Relaxed structures from a DFT study of Al on S's site in free-standing monolayer 1T-HfS2

They can include metastable forms and reference structures, such as a clean host or a free molecule. Learned potentials proposed many of the starting structures, and made any amorphous part.

A slab (AlHf36S71, net moment 3 μB), relaxed in HSE06:
108
Lattice="21.8967 0 0 -10.9484 18.9631 0 0 0 19" pbc="T T F"
S 1.848 1.039 7.816
S 20.051 1.04 7.813
S 0 4.238 7.812
S 5.492 1.058 7.905
S 9.129 1.061 7.942
S 12.765 1.063 7.94
S 16.405 1.061 7.901
S 3.707 4.244 7.859
S 7.312 4.218 7.943
S 14.585 4.221 7.946
S 18.19 4.247 7.861
S -1.841 7.386 7.9
S 1.838 7.385 7.895
S 5.487 7.38 7.935
S 16.409 7.382 7.945
S -3.661 10.537 7.939
S -0.002 10.541 7.92
S 3.659 10.536 7.927
S 7.308 10.53 7.949
S -5.478 13.687 7.941
S -1.83 13.696 7.937
S 1.825 13.696 7.93
S 5.478 13.687 7.927
S 9.126 13.682 7.935
S 12.776 13.682 7.943
S -7.294 16.838 7.906
S 7.296 16.839 7.896
S 10.951 16.792 7.86
S -3.646 16.854 7.931
S -0.003 16.861 7.937
S 3.643 16.856 7.921
S 10.949 4.221 7.961
S 9.13 7.375 7.961
S 12.77 7.376 7.966
S 10.951 10.53 7.961
S 14.592 10.532 7.96
Hf 1.852 3.177 9.167
Hf 20.044 3.177 9.166
Hf 10.949 18.932 9.17
Hf 0.001 6.326 9.305
Hf 3.644 6.318 9.346
Hf 1.826 9.482 9.344
Hf 5.475 15.802 9.346
Hf 9.123 15.811 9.347
Hf -7.295 18.961 9.314
Hf 7.295 18.961 9.307
Hf 7.299 0.001 9.359
Hf 10.948 0.002 9.376
Hf 14.597 0.001 9.352
Hf 5.467 3.156 9.353
Hf 9.12 3.161 9.386
Hf 12.776 3.161 9.387
Hf 16.428 3.157 9.353
Hf -3.643 6.318 9.353
Hf 7.298 6.32 9.381
Hf 10.948 6.32 9.402
Hf 14.599 6.32 9.388
Hf -5.474 9.479 9.386
Hf -1.826 9.482 9.351
Hf 5.474 9.479 9.372
Hf 9.123 9.482 9.395
Hf 12.774 9.482 9.401
Hf -7.302 12.645 9.386
Hf -3.651 12.641 9.376
Hf 0 12.642 9.361
Hf 3.651 12.641 9.364
Hf 7.302 12.645 9.372
Hf 10.948 12.644 9.381
Hf -9.124 15.81 9.353
Hf -5.475 15.802 9.359
Hf -1.825 15.803 9.368
Hf 1.825 15.803 9.361
S 3.593 2.11 10.724
S 18.305 2.107 10.72
S -1.796 5.218 10.719
S 1.799 5.22 10.717
S -9.154 17.957 10.724
S 9.151 17.955 10.719
S 7.283 2.103 10.8
S 10.948 2.103 10.816
S 14.614 2.1 10.797
S 5.452 5.258 10.792
S 9.115 5.265 10.825
S 12.779 5.264 10.827
S 16.445 5.255 10.796
S -3.635 8.418 10.796
S 0.002 8.408 10.766
S 3.638 8.419 10.787
S 7.29 8.426 10.817
S 10.946 8.429 10.833
S 14.605 8.425 10.827
S -5.471 11.591 10.815
S -1.82 11.581 10.796
S 1.824 11.581 10.789
S 5.471 11.591 10.802
S 9.121 11.598 10.817
S 12.771 11.597 10.824
S 0.002 14.747 10.797
S -7.303 14.765 10.8
S -3.653 14.754 10.801
S 3.655 14.753 10.79
S 7.301 14.764 10.788
S 10.946 14.773 10.792
S -5.492 17.92 10.777
S -1.831 17.91 10.801
S 1.833 17.909 10.797
S 5.492 17.917 10.767
Al 0.001 2.106 11.188

A slab (AlHf36S71, net moment 1 μB), relaxed in HSE06:
108
Lattice="21.8967 0 0 -10.9484 18.9631 0 0 0 19" pbc="T T F"
S -0.003 4.307 7.527
S 3.732 4.306 7.748
S 1.773 1.014 7.758
S 20.124 1.017 7.763
S 18.167 4.305 7.752
S -1.879 7.447 7.775
S 1.877 7.447 7.774
S 10.949 16.712 7.827
S 5.476 1.065 7.864
S 9.125 1.075 7.928
S 12.772 1.075 7.928
S 16.422 1.066 7.866
S 7.304 4.235 7.924
S 14.594 4.235 7.925
S 5.487 7.397 7.914
S 16.41 7.397 7.916
S -3.68 10.557 7.925
S 0 10.575 7.88
S 3.68 10.556 7.924
S -5.49 13.689 7.95
S -1.833 13.712 7.929
S 1.833 13.712 7.929
S 5.491 13.689 7.948
S -7.315 16.82 7.907
S 7.316 16.821 7.907
S -3.653 16.861 7.922
S 0 16.87 7.937
S 3.653 16.861 7.921
S 10.949 4.236 7.958
S 9.124 7.385 7.981
S 12.773 7.385 7.982
S 7.311 10.53 7.98
S 10.949 10.527 8.006
S 14.586 10.53 7.982
S 9.131 13.668 7.973
S 12.767 13.667 7.973
Hf -1.851 3.231 8.897
Hf 1.852 3.23 8.888
Hf 0 6.325 9.067
Hf 10.949 18.741 9.076
Hf 3.65 0.011 9.263
Hf 7.293 0.013 9.334
Hf 14.604 0.013 9.335
Hf 18.248 0.011 9.265
Hf 5.467 3.177 9.314
Hf 16.429 3.177 9.316
Hf -3.611 6.344 9.286
Hf 3.609 6.341 9.284
Hf -1.81 9.483 9.296
Hf 1.811 9.483 9.295
Hf -5.46 15.806 9.35
Hf 5.461 15.806 9.349
Hf 10.948 0.012 9.367
Hf 9.119 3.177 9.376
Hf 12.778 3.177 9.376
Hf 7.273 6.331 9.389
Hf 10.948 6.326 9.417
Hf 14.623 6.331 9.391
Hf -5.451 9.468 9.391
Hf 5.451 9.467 9.389
Hf 9.117 9.472 9.433
Hf 12.78 9.472 9.434
Hf -7.275 12.61 9.41
Hf -3.637 12.64 9.374
Hf 0 12.647 9.355
Hf 3.637 12.64 9.373
Hf 7.275 12.609 9.408
Hf 10.949 12.618 9.442
Hf -9.077 15.736 9.393
Hf 9.078 15.736 9.392
Hf -1.822 15.809 9.369
Hf 1.822 15.809 9.369
S 3.467 2.18 10.578
S 18.428 2.18 10.583
S -1.696 5.17 10.615
S 1.697 5.165 10.61
S 0.001 8.35 10.66
S -9.195 17.987 10.682
S 9.197 17.987 10.683
S 7.245 2.124 10.77
S 10.948 2.118 10.802
S 14.651 2.124 10.771
S 5.398 5.258 10.759
S 9.101 5.264 10.827
S 12.795 5.264 10.828
S 16.498 5.259 10.76
S -3.594 8.405 10.764
S 3.594 8.404 10.762
S 7.267 8.417 10.841
S 14.629 8.418 10.842
S -5.452 11.589 10.836
S -1.812 11.573 10.783
S 1.813 11.573 10.782
S 5.453 11.589 10.834
S -7.285 14.774 10.827
S -3.655 14.771 10.799
S 0.001 14.762 10.797
S 3.656 14.771 10.797
S 7.286 14.773 10.826
S 10.949 14.773 10.824
S -1.844 17.935 10.79
S 1.845 17.934 10.79
S -5.526 17.957 10.752
S 5.526 17.956 10.752
S 10.948 8.421 10.863
S 9.109 11.59 10.865
S 12.787 11.59 10.866
Al -0.002 3.536 11.473

A slab (AlHf36S71, charge -1, net moment 2 μB), relaxed in HSE06:
108
Lattice="21.8967 0 0 -10.9484 18.9631 0 0 0 19" pbc="T T F"
S 0 4.307 7.511
S 1.779 1.01 7.728
S 20.118 1.01 7.728
S 3.723 4.299 7.705
S 18.173 4.299 7.705
S -1.872 7.439 7.748
S 1.873 7.439 7.748
S 5.474 1.061 7.823
S 16.423 1.061 7.823
S 0 10.569 7.843
S 10.948 16.725 7.777
S 9.125 1.069 7.881
S 12.772 1.069 7.881
S 7.303 4.232 7.877
S 10.948 4.233 7.902
S 14.594 4.232 7.877
S 5.487 7.394 7.873
S 9.123 7.382 7.931
S 12.773 7.382 7.93
S 16.41 7.394 7.873
S 7.31 10.531 7.925
S 14.587 10.531 7.925
S -3.676 10.553 7.886
S 3.676 10.553 7.886
S -5.488 13.688 7.904
S -1.833 13.708 7.886
S 1.833 13.708 7.886
S 5.488 13.688 7.904
S 9.13 13.668 7.923
S 12.766 13.668 7.922
S -7.313 16.821 7.864
S 7.313 16.821 7.864
S -3.655 16.857 7.87
S 0 16.867 7.892
S 3.655 16.857 7.87
S 10.948 10.526 7.953
Hf -1.853 3.222 8.873
Hf 1.853 3.222 8.873
Hf 0 6.327 9.051
Hf 10.948 18.747 9.055
Hf 3.646 0.006 9.227
Hf 18.251 0.006 9.227
Hf -3.621 6.342 9.246
Hf 3.621 6.342 9.247
Hf 7.29 0.008 9.292
Hf 10.948 0.008 9.319
Hf 14.606 0.008 9.292
Hf 5.469 3.171 9.271
Hf 9.12 3.172 9.326
Hf 12.777 3.172 9.326
Hf 16.427 3.171 9.27
Hf 7.28 6.33 9.342
Hf 14.617 6.33 9.342
Hf -5.46 9.474 9.347
Hf -1.815 9.487 9.268
Hf 1.814 9.487 9.268
Hf 5.46 9.474 9.348
Hf -3.643 12.643 9.333
Hf 3.643 12.643 9.333
Hf 0 12.65 9.315
Hf -9.083 15.739 9.345
Hf 9.083 15.739 9.345
Hf -5.468 15.804 9.31
Hf -1.826 15.809 9.325
Hf 1.825 15.809 9.325
Hf 5.468 15.804 9.31
Hf 10.948 6.329 9.366
Hf 9.119 9.476 9.384
Hf 12.777 9.476 9.384
Hf -7.282 12.616 9.364
Hf 7.282 12.616 9.364
Hf 10.948 12.622 9.39
S 3.476 2.175 10.551
S 18.421 2.175 10.551
S -1.706 5.163 10.581
S 1.706 5.163 10.581
S 0 8.351 10.633
S 7.248 2.122 10.734
S 14.649 2.122 10.734
S 5.405 5.257 10.718
S 16.491 5.257 10.718
S -3.602 8.402 10.731
S 3.602 8.402 10.731
S -1.814 11.575 10.746
S 1.814 11.575 10.746
S -1.843 17.932 10.748
S 1.843 17.932 10.748
S -9.191 17.981 10.653
S -5.524 17.952 10.714
S 5.524 17.952 10.714
S 9.191 17.981 10.653
S 10.948 2.116 10.756
S 9.103 5.262 10.779
S 12.794 5.262 10.779
S 7.272 8.416 10.796
S 10.948 8.42 10.823
S 14.625 8.416 10.796
S -5.455 11.589 10.792
S 5.455 11.589 10.792
S 9.112 11.589 10.819
S 12.785 11.589 10.819
S -7.29 14.772 10.795
S -3.655 14.767 10.757
S 0 14.762 10.761
S 3.655 14.767 10.757
S 7.29 14.772 10.795
S 10.948 14.765 10.779
Al 0.001 3.528 11.489

A slab (AlHf36S71, charge +2, net moment 1 μB), relaxed in rev-vdW-DF2:
108
Lattice="21.7761 0 0 -10.888 18.8586 0 0 0 19" pbc="T T F"
S 1.857 1.024 7.652
S 19.946 1.098 7.788
S -0.051 4.179 7.788
S 3.785 4.265 7.776
S 10.902 16.591 7.774
S 5.522 1.083 7.86
S 17.992 4.281 7.871
S 1.84 7.343 7.925
S -7.25 16.678 7.859
S 7.263 16.737 7.924
S -3.608 16.751 7.941
S 9.106 1.083 8.006
S 12.699 1.084 8.03
S 16.295 1.09 7.959
S 7.316 4.224 8.018
S -1.87 7.345 7.959
S 5.493 7.341 8.025
S -3.662 10.462 8.03
S -0.004 10.475 7.974
S 3.661 10.469 8.004
S -5.458 13.574 8.006
S -1.817 13.605 7.989
S 1.826 13.614 7.99
S 5.467 13.597 8.004
S 9.091 13.574 8.025
S 12.703 13.554 8.017
S 0.012 16.773 7.989
S 3.629 16.768 7.974
S 10.894 4.221 8.096
S 14.487 4.224 8.076
S 9.095 7.337 8.119
S 12.692 7.34 8.14
S 16.288 7.343 8.076
S 7.291 10.458 8.069
S 10.896 10.457 8.119
S 14.494 10.456 8.096
Hf 1.935 3.221 8.909
Hf 10.881 18.715 8.908
Hf 19.756 3.262 9.09
Hf -7.211 18.831 9.125
Hf -0.004 6.303 9.31
Hf 7.243 18.854 9.31
Hf 5.51 3.154 9.358
Hf 3.649 6.326 9.406
Hf -1.807 9.443 9.425
Hf 1.814 9.436 9.402
Hf 0.007 12.574 9.435
Hf 3.63 12.572 9.447
Hf -5.416 15.704 9.38
Hf -1.801 15.708 9.418
Hf 1.817 15.709 9.435
Hf 5.438 15.712 9.402
Hf 9.049 15.679 9.404
Hf 12.726 15.651 9.357
Hf -3.605 18.841 9.381
Hf 3.621 18.845 9.425
Hf 9.086 3.138 9.519
Hf 12.678 3.145 9.53
Hf 16.252 3.136 9.489
Hf 7.274 6.297 9.54
Hf -3.663 6.358 9.49
Hf 5.453 9.438 9.489
Hf -5.458 9.45 9.529
Hf -7.247 12.564 9.519
Hf -3.618 12.572 9.455
Hf 7.256 12.56 9.489
Hf 10.886 12.553 9.54
Hf 0.006 18.849 9.455
Hf 10.888 6.29 9.596
Hf 14.501 6.296 9.58
Hf 9.08 9.426 9.575
Hf 12.7 9.428 9.597
S 3.472 2.059 10.665
S 18.274 2.116 10.74
S 1.782 5.048 10.652
S -1.768 5.118 10.74
S -5.523 17.856 10.748
S 9.223 17.934 10.652
S -9.121 17.965 10.663
S 0.013 8.31 10.83
S 5.513 17.836 10.83
S 7.193 2.066 10.868
S 14.543 2.061 10.939
S 5.382 5.178 10.867
S 16.374 5.214 10.946
S 3.595 8.339 10.884
S -3.587 8.377 10.939
S -1.798 11.513 10.891
S 1.814 11.502 10.878
S 5.432 11.532 10.928
S -7.267 14.739 10.867
S -3.639 14.693 10.87
S 0.002 14.667 10.881
S 3.649 14.68 10.878
S 7.279 14.719 10.884
S 10.909 14.751 10.866
S -1.841 17.806 10.87
S 1.833 17.803 10.891
S 10.88 2.063 10.957
S 9.045 5.211 10.998
S 12.708 5.214 11.019
S 7.226 8.377 10.984
S 10.88 8.386 11.04
S 14.542 8.39 11.019
S -5.42 11.547 10.956
S 9.062 11.555 10.984
S 12.712 11.563 10.998
Al 1.165 1.422 11.348

A slab (AlHf36S71, charge +1), relaxed in r2SCAN+rVV10:
108
Lattice="21.7999 0 0 -10.8999 18.8793 0 0 0 19" pbc="T T F"
S 1.888 1.007 7.594
S 5.536 1.064 7.832
S 19.979 1.113 7.816
S -0.059 4.168 7.815
S 3.757 4.219 7.793
S -7.237 16.698 7.834
S 10.942 16.661 7.796
S 18.03 4.275 7.872
S 1.822 7.338 7.909
S -3.603 16.763 7.918
S 7.274 16.779 7.911
S 9.117 1.07 7.97
S 12.717 1.074 8.002
S 16.326 1.086 7.954
S 7.293 4.197 7.969
S 10.902 4.211 8.038
S 14.508 4.22 8.037
S -1.861 7.345 7.954
S 5.476 7.335 7.964
S 9.095 7.337 8.039
S 16.315 7.352 8.038
S -3.655 10.476 8.004
S -0.004 10.483 7.958
S 3.652 10.479 7.963
S 7.288 10.477 7.998
S 10.911 10.481 8.04
S 14.521 10.478 8.041
S -5.452 13.595 7.973
S -1.814 13.619 7.971
S 1.826 13.63 7.968
S 5.468 13.624 7.964
S 9.103 13.616 7.967
S 12.729 13.61 7.972
S 0.015 16.786 7.97
S 3.637 16.788 7.957
S 12.709 7.347 8.069
Hf 1.894 3.159 8.944
Hf 10.929 18.805 8.946
Hf 19.778 3.266 9.116
Hf -7.257 18.874 9.108
Hf 5.463 3.118 9.345
Hf 0.001 6.297 9.314
Hf -9.051 15.734 9.348
Hf -5.437 15.741 9.34
Hf -3.634 18.864 9.339
Hf 7.265 18.877 9.315
Hf 9.064 3.139 9.447
Hf 3.642 6.296 9.353
Hf 7.265 6.277 9.447
Hf 1.824 9.437 9.371
Hf 5.462 9.433 9.417
Hf -1.809 9.453 9.398
Hf -3.631 12.595 9.421
Hf 0.008 12.586 9.404
Hf 3.643 12.581 9.401
Hf 7.279 12.58 9.419
Hf -1.809 15.729 9.392
Hf 1.821 15.726 9.404
Hf 5.456 15.728 9.372
Hf 9.085 15.723 9.356
Hf -0.006 18.873 9.419
Hf 3.626 18.866 9.397
Hf 12.676 3.147 9.471
Hf 16.264 3.142 9.455
Hf 10.885 6.296 9.501
Hf 14.508 6.308 9.511
Hf -3.672 6.37 9.455
Hf 9.084 9.439 9.471
Hf -5.471 9.474 9.474
Hf 12.706 9.45 9.502
Hf -7.269 12.606 9.451
Hf 10.913 12.595 9.45
S 1.791 5.061 10.636
S 9.229 17.945 10.638
S 3.485 2.041 10.67
S 18.27 2.124 10.732
S -1.787 5.143 10.732
S -5.524 17.874 10.711
S -9.108 17.987 10.672
S 7.21 2.062 10.818
S 5.397 5.195 10.805
S 0.015 8.328 10.797
S 3.614 8.342 10.815
S -1.801 11.526 10.846
S 1.826 11.512 10.827
S 5.452 11.536 10.846
S -3.641 14.706 10.823
S 0.008 14.68 10.837
S 3.659 14.689 10.827
S 7.298 14.725 10.816
S -7.262 14.75 10.821
S 10.916 14.754 10.808
S -1.84 17.827 10.822
S 1.834 17.823 10.845
S 5.512 17.85 10.797
S 10.884 2.077 10.889
S 14.544 2.071 10.886
S 9.052 5.223 10.906
S 12.706 5.231 10.932
S 16.371 5.232 10.89
S -3.604 8.394 10.888
S 7.244 8.381 10.88
S 10.886 8.398 10.93
S 14.539 8.405 10.933
S -5.439 11.561 10.892
S 9.08 11.561 10.882
S 12.719 11.574 10.909
Al 1.261 1.369 11.406

A slab (AlHf36S71, charge +1), relaxed in rev-vdW-DF2:
108
Lattice="21.7761 0 0 -10.888 18.8586 0 0 0 19" pbc="T T F"
S 1.878 1.011 7.59
S 5.536 1.069 7.822
S 19.956 1.102 7.78
S -0.049 4.168 7.78
S 3.776 4.23 7.774
S 17.995 4.279 7.844
S 10.927 16.616 7.773
S -7.231 16.673 7.822
S 16.303 1.088 7.931
S -1.864 7.34 7.931
S 1.832 7.333 7.895
S -0.002 10.472 7.941
S -3.598 16.745 7.901
S 7.268 16.748 7.895
S 3.633 16.767 7.941
S 9.111 1.075 7.961
S 12.702 1.076 7.991
S 7.293 4.199 7.966
S 10.892 4.212 8.038
S 14.488 4.22 8.029
S 5.479 7.329 7.966
S 9.089 7.329 8.047
S 16.293 7.345 8.029
S -3.654 10.463 7.991
S 3.657 10.466 7.958
S 7.286 10.461 8.002
S 10.9 10.466 8.047
S 14.501 10.463 8.038
S -5.449 13.574 7.961
S -1.812 13.603 7.956
S 1.827 13.613 7.956
S 5.467 13.601 7.957
S 9.095 13.592 7.966
S 12.713 13.586 7.965
S 0.016 16.77 7.956
S 12.693 7.34 8.07
Hf 1.916 3.182 8.919
Hf 10.905 18.751 8.919
Hf 19.752 3.264 9.075
Hf -7.244 18.85 9.1
Hf -0.003 6.297 9.294
Hf -5.43 15.723 9.337
Hf -3.628 18.842 9.337
Hf 7.248 18.855 9.294
Hf 5.471 3.118 9.36
Hf 3.647 6.303 9.365
Hf -1.808 9.445 9.393
Hf 1.821 9.43 9.367
Hf 5.461 9.424 9.435
Hf -3.629 12.582 9.421
Hf 0.007 12.574 9.402
Hf 3.639 12.567 9.405
Hf 7.272 12.561 9.434
Hf -9.038 15.705 9.359
Hf -1.808 15.711 9.388
Hf 1.817 15.709 9.402
Hf 5.447 15.71 9.366
Hf 9.068 15.692 9.365
Hf 3.62 18.845 9.393
Hf -0.008 18.853 9.421
Hf 9.057 3.137 9.46
Hf 12.661 3.144 9.479
Hf 16.243 3.139 9.455
Hf 7.265 6.269 9.47
Hf 10.876 6.289 9.521
Hf 14.493 6.3 9.521
Hf -3.67 6.366 9.455
Hf 9.078 9.427 9.494
Hf 12.694 9.439 9.521
Hf -5.465 9.465 9.479
Hf -7.262 12.59 9.459
Hf 10.906 12.576 9.47
S 1.784 5.047 10.636
S 9.224 17.933 10.636
S 3.481 2.042 10.668
S 18.265 2.121 10.72
S -1.778 5.124 10.72
S -5.519 17.854 10.721
S -9.101 17.966 10.668
S 7.205 2.051 10.839
S 5.389 5.188 10.831
S 0.015 8.313 10.802
S 3.605 8.335 10.838
S 1.821 11.499 10.84
S -7.248 14.736 10.839
S -3.637 14.691 10.834
S 0.007 14.664 10.848
S 3.655 14.675 10.84
S 7.287 14.712 10.837
S 10.904 14.741 10.83
S -1.838 17.806 10.834
S 5.511 17.832 10.801
S 10.876 2.071 10.912
S 14.534 2.063 10.9
S 9.045 5.213 10.94
S 16.36 5.222 10.906
S -3.593 8.384 10.9
S 7.236 8.372 10.915
S -5.429 11.548 10.911
S -1.798 11.511 10.856
S 5.443 11.525 10.873
S 9.07 11.55 10.915
S 12.71 11.563 10.94
S 1.835 17.803 10.856
S 12.698 5.22 10.958
S 10.878 8.387 10.964
S 14.531 8.395 10.958
Al 1.204 1.401 11.41

A slab (AlHf36S71, net moment 1 μB), relaxed in r2SCAN+rVV10:
108
Lattice="21.7999 0 0 -10.8999 18.8793 0 0 0 19" pbc="T T F"
S 0 4.263 7.665
S 1.766 1.017 7.836
S 20.033 1.017 7.836
S 3.724 4.286 7.819
S 18.076 4.286 7.82
S 5.454 1.061 7.933
S 16.346 1.061 7.933
S -1.872 7.398 7.864
S 1.871 7.398 7.864
S 10.9 16.632 7.893
S 9.086 1.071 7.993
S 12.714 1.071 7.993
S 7.278 4.22 7.997
S 10.9 4.222 8.032
S 14.522 4.22 7.998
S 5.477 7.369 7.99
S 16.323 7.369 7.991
S -3.667 10.503 7.998
S 0 10.517 7.953
S 3.667 10.503 7.997
S -5.47 13.623 8.019
S -1.827 13.645 7.991
S 1.827 13.645 7.991
S 5.47 13.623 8.019
S 9.092 13.604 8.048
S 12.708 13.604 8.048
S -7.283 16.743 7.974
S 7.283 16.743 7.974
S -3.637 16.784 7.985
S 0 16.793 7.996
S 3.637 16.784 7.985
S 9.087 7.355 8.062
S 12.713 7.355 8.063
S 7.283 10.483 8.061
S 10.9 10.478 8.089
S 14.516 10.483 8.062
Hf 1.89 3.206 8.982
Hf 19.91 3.206 8.982
Hf 10.9 18.647 9.145
Hf 0 6.344 9.156
Hf 3.642 0 9.337
Hf 18.158 0 9.338
Hf 7.268 0.007 9.404
Hf 10.9 0.01 9.434
Hf 14.532 0.007 9.404
Hf 5.469 3.153 9.392
Hf 16.331 3.153 9.393
Hf -3.653 6.334 9.359
Hf 3.652 6.334 9.359
Hf -1.81 9.455 9.378
Hf 1.81 9.455 9.378
Hf -3.625 12.587 9.443
Hf 0 12.595 9.419
Hf 3.625 12.587 9.443
Hf -5.435 15.734 9.42
Hf -1.813 15.738 9.433
Hf 1.813 15.738 9.432
Hf 5.435 15.733 9.42
Hf 9.086 3.158 9.452
Hf 12.714 3.158 9.453
Hf 7.267 6.298 9.483
Hf 10.9 6.295 9.504
Hf 14.533 6.299 9.484
Hf -5.442 9.44 9.478
Hf 5.442 9.44 9.478
Hf 9.082 9.428 9.526
Hf 12.718 9.428 9.527
Hf -7.249 12.555 9.492
Hf 7.249 12.555 9.492
Hf 10.9 12.559 9.528
Hf -9.037 15.663 9.471
Hf 9.037 15.663 9.471
S 3.467 2.159 10.673
S 18.333 2.159 10.673
S -1.708 5.15 10.712
S 1.708 5.15 10.712
S 5.381 5.227 10.845
S 16.419 5.227 10.845
S 0 8.317 10.755
S -3.583 8.36 10.847
S 3.583 8.36 10.847
S -9.156 17.908 10.759
S -5.498 17.871 10.829
S 5.497 17.871 10.829
S 9.156 17.908 10.759
S 7.219 2.104 10.854
S 10.9 2.096 10.884
S 14.581 2.103 10.854
S 9.065 5.228 10.923
S 12.734 5.228 10.923
S 7.237 8.377 10.936
S 14.563 8.377 10.937
S -5.426 11.539 10.923
S -1.803 11.521 10.859
S 1.803 11.521 10.859
S 5.426 11.539 10.922
S -7.251 14.709 10.907
S -3.636 14.702 10.872
S 0 14.691 10.866
S 3.636 14.702 10.872
S 7.251 14.709 10.907
S 10.9 14.71 10.908
S -1.834 17.847 10.863
S 1.834 17.846 10.863
S 10.9 8.379 10.959
S 9.068 11.54 10.957
S 12.732 11.54 10.958
Al 0.001 3.553 11.335

A slab (AlHf36S71, net moment 1 μB), relaxed in rev-vdW-DF2:
108
Lattice="21.7761 0 0 -10.888 18.8586 0 0 0 19" pbc="T T F"
S 0 4.26 7.622
S 1.768 1.019 7.795
S 20.008 1.019 7.795
S 3.736 4.294 7.786
S 18.04 4.294 7.786
S -1.875 7.397 7.835
S 1.875 7.397 7.835
S 5.452 1.064 7.901
S 16.324 1.064 7.902
S 0 10.509 7.92
S 10.888 16.598 7.858
S -7.277 16.72 7.941
S 7.277 16.72 7.942
S 9.077 1.075 7.962
S 12.699 1.075 7.962
S 7.271 4.219 7.973
S 10.888 4.221 8.007
S 14.505 4.219 7.973
S 9.077 7.349 8.043
S 12.699 7.349 8.044
S 5.47 7.361 7.966
S 16.306 7.361 7.967
S -3.667 10.494 7.972
S 3.666 10.494 7.971
S 7.277 10.471 8.04
S 14.499 10.471 8.041
S -5.466 13.607 7.994
S -1.826 13.63 7.963
S 1.826 13.63 7.963
S 5.466 13.607 7.993
S 9.083 13.585 8.026
S 12.693 13.585 8.026
S -3.633 16.765 7.952
S 0 16.775 7.966
S 3.633 16.765 7.952
S 10.888 10.466 8.069
Hf 1.903 3.213 8.942
Hf 19.874 3.213 8.943
Hf 0 6.318 9.135
Hf 10.888 18.619 9.103
Hf -7.248 18.855 9.309
Hf 7.248 18.855 9.309
Hf 7.262 0.006 9.38
Hf 10.888 0.011 9.415
Hf 14.514 0.006 9.38
Hf 5.469 3.151 9.38
Hf 9.078 3.159 9.44
Hf 12.698 3.159 9.441
Hf 16.307 3.151 9.38
Hf -3.634 6.328 9.362
Hf 3.634 6.328 9.362
Hf -1.803 9.441 9.357
Hf 1.804 9.441 9.357
Hf -3.62 12.571 9.431
Hf 0 12.581 9.403
Hf 3.62 12.571 9.43
Hf -5.427 15.715 9.402
Hf -1.81 15.72 9.414
Hf 1.81 15.72 9.414
Hf 5.427 15.715 9.402
Hf 7.252 6.299 9.474
Hf 10.888 6.291 9.497
Hf 14.523 6.299 9.475
Hf -5.432 9.424 9.467
Hf 5.432 9.423 9.466
Hf 9.07 9.419 9.521
Hf 12.706 9.419 9.521
Hf -7.238 12.538 9.483
Hf 7.238 12.538 9.482
Hf 10.888 12.544 9.521
Hf -9.025 15.64 9.46
Hf 9.024 15.64 9.461
S 3.453 2.162 10.655
S 18.323 2.162 10.655
S -1.702 5.139 10.695
S 1.703 5.139 10.695
S 0 8.301 10.747
S -9.151 17.898 10.741
S 9.151 17.898 10.741
S 5.375 5.22 10.846
S 16.401 5.22 10.846
S 3.572 8.357 10.85
S -5.494 17.857 10.819
S 5.494 17.857 10.819
S 7.211 2.101 10.85
S 10.888 2.095 10.881
S 14.565 2.101 10.851
S 9.055 5.225 10.925
S 12.721 5.224 10.925
S -3.572 8.357 10.85
S 7.226 8.371 10.943
S 14.55 8.371 10.943
S -5.419 11.528 10.925
S -1.8 11.508 10.855
S 1.8 11.508 10.855
S 5.419 11.528 10.925
S -7.239 14.699 10.907
S -3.632 14.69 10.868
S 0 14.678 10.862
S 3.632 14.69 10.867
S 7.239 14.698 10.907
S 10.888 14.699 10.91
S -1.833 17.83 10.857
S 1.833 17.83 10.856
S 10.888 8.373 10.965
S 9.056 11.53 10.963
S 12.719 11.53 10.963
Al 0.001 3.483 11.378
